Simulation summary

[r2SCAN] C15 Al2Ca (Fd-3m) (remark: not checked against measurements): ρ₀λ figure of merit in the constant-mean-free-path approximation = 11.7 ×10⁻¹⁶ Ω m²
[r2SCAN] Σ51 (117)[1-10] symmetric tilt grain boundary in CsCl-type NiAl: distance from the center of the largest interstitial hole to the nearest nucleus = 2.01 Å
[BEEF-vdW on rescaled rev-vdW-DF2 geometries] substitutional Si impurity at a lattice site 1.8 Å beneath the (100) surface of Rh (remark: the same calculation in rev-vdW-DF2 missed its lab check on pure metals): substitutional energy of Si at the Rh site (μ_Si and μ_Rh from the pure solids) = -1.44 eV, seg. energy (ref. like site at depth 3.7 Å, negative favors this site) = -0.34 eV
[r²SCAN with HSE06 band edges] CuAu-I Ga0.5Al0.5As, interstitial Ta (Ta_i), atomically ordered alloy (remark: a lower state may be missing): highest thermodynamically stable charge state = 2 e
[rev-vdW-DF2] Ta(NMe2)5 adsorbed on TiN(111), with a full layer of O in the places of the next N, non-dissociative adsorption, θ = 0.68 nm⁻² (remark: partly dissociated, with a bond stretched by over 18%; an idealized termination; a bond of the surface opens): shortest bond length between an N atom of the adsorbate and an Ti atom of the surface = 2.05 Å
[ωB97M-V/SMD//B3LYP-D4] aqueous-phase F⁻ attack that cleaves the Si–N bond of the SiN_x model cluster Si(OH)3-NHSiH3, 1 further explicit water, etchant at 1 mol/L, associative path (remark: this method missed its lab check; in ωB97M-V/SMD it lies below a neighboring minimum, so is no barrier from that side; with so few waters the separated reactants lie too high, so the etchant seems too reactive): free energy of the hydrogen-transfer transition state TS2 with respect to the isolated reactants at 25 °C = 32.2 kJ mol⁻¹, free energy of the third transition state (Si-N bond breaking with hydrogen transfer) with respect to the isolated reactants at 25 °C = 28.7 kJ mol⁻¹
[r²SCAN+rVV10] Zr-doped anatase TiO2 (4 Zr replacing Ti per 8 f.u.), single stress-free SQS cell, P21 (remark: not checked against measurements): mean distance between zirconium and its coordinating neighbours = 2.073 Å, smallest nearest-neighbor distance around Zr = 2.020 Å, ECoN(Zr) = 5.9, max. Zr displacement from ideal site = 0.14 Å, mean distance between titanium and its coordinating neighbours = 1.960 Å, smallest nearest-neighbor distance around Ti = 1.888 Å
[RPBE] single adsorbed tungsten atom on (0001)-oriented ruthenium strained 1.5% in biaxial tension (remark: not checked against measurements): activation energy for adatom hopping along the easiest direction = 0.594 eV
[RPBE on r²SCAN geometries] Ir on W's site in amorphous W39Si23N38, mean over sites (remark: not checked against measurements; a learned potential made the glass): site-substitution energy against elemental bulk Ir and W = -0.15 eV
[PBEsol] oxygen interstitial in an platinum(111)/amorphous HfO2/platinum(111) stack, 1.7 Å from the outermost electrode layer at interface 1, areal density 9.9×10¹³ cm⁻² (remark: one site in one model; the defect moves or rebonds away from this site; includes a wider rearrangement of the stack; only its sign was checked against measurements): change in n-type Schottky barrier height, ΔSBH_n (positive with rising EWF) = -0.07 eV
[scalar-relativistic r²SCAN] single gas-phase pair of neutral Cl and Ru atoms, lowest electronic state found, relative to the separated-atom limit (remark: not checked against measurements): interaction potential at an internuclear distance of 1.2 Å = 40.13 eV, interaction potential at an internuclear distance of 1.3 Å = 24.69 eV, interaction potential at an internuclear distance of 1.4 Å = 14.69 eV, interaction potential at an internuclear distance of 1.5 Å = 7.783 eV, interaction potential at an internuclear distance of 1.6 Å = 3.232 eV, interaction potential at an internuclear distance of 1.8 Å = -1.554 eV
[PBEsol + Landauer transport] hydrogen at a coherent Σ3 (111)[1-10] twin boundary in face-centered cubic copper, interstitial site, solute coverage 3.01 atoms/nm² (remark: the same calculation in r2SCAN missed its lab check on pure metals' clean boundaries; the solute hardly binds there; the solute's site lies off the boundary plane; may not be converged): solute-induced increase in specific grain boundary resistance = 0.0522 fΩ m², RA product = 0.0789 fΩ m², 1 − T̄ (T̄ = mean electron transmission probability) = 8.08 %, areal Landauer conductance = 1.024 ×10¹⁵ S/m²
[harmonic transition-state theory on r²SCAN+rVV10//rev-vdW-DF2] reaction Ni(tmeda)Cl2* + H* → Ni(tmeda)Cl* + HCl* on Ni/Si-terminated NiSi(111), tmeda: tetramethylethylenediamine (remark: the same calculation in rev-vdW-DF2 missed its lab check on barriers; only an estimate, as no saddle converged; further bonds break past the saddle): log10 of the forward rate constant in s⁻¹ at 200 °C, per site at unit coverages = -2.2, log10 of the forward rate constant in s⁻¹ at 300 °C, per site at unit coverages = 0.4, log10 of the forward rate constant in s⁻¹ at 400 °C, per site at unit coverages = 2.3, lg(k_rev/s⁻¹) at 300 °C, site-normalised, unit coverages = 1.7
[detailed balance with unit sticking on r²SCAN+rVV10//rev-vdW-DF2] Al(Me-amd)Cl2* on mixed Al/Ir-terminated IrAl(110), Me-amd: N,N'-dimethylacetamidinate (remark: the same calculation in rev-vdW-DF2 missed its lab check on binding energies): common logarithm of the desorption rate coefficient k_des in s⁻¹ at 200 °C = -3.4, common logarithm of the desorption rate coefficient k_des in s⁻¹ at 300 °C = 0.8, common logarithm of the desorption rate coefficient k_des in s⁻¹ at 400 °C = 3.8
[RPBE//rev-vdW-DF2] CH3C(CH2)NH2 adsorbed on Mo/N-terminated β-Mo2N(001) (remark: the same calculation in rev-vdW-DF2 missed its lab check on binding energies): ΔG_ads (harmonic approximation, 200 °C, 10 Pa) = 0.64 eV, ΔG_ads (harmonic approximation, 300 °C, 10 Pa) = 0.94 eV, ΔG_ads (harmonic approximation, 400 °C, 10 Pa) = 1.23 eV
[ωB97M-V//ωB97X-D3(BJ)] gaseous HfEt⁻, anion of: ethylhafnium (remark: more diffuse functions might bind the anion more; the ion is at best metastable): ground-state multiplicity = 3